Computed values

MgNi4ZnP2 in Pm; r²SCAN; net magnetic moment 0.00 μB per atom
Ca3BN3 in No. 123; r²SCAN+rVV10; net magnetic moment 0.00 μB per atom